Crystal  Symmetry  Functional  Co-site bond length averaged over the 8 nearest neighbours [Å]
NbCo4Mo  C2/m, #12  DFT-r2SCAN  2.578
Nb2CoMo6  C2/m  DFT-PBEsol  2.703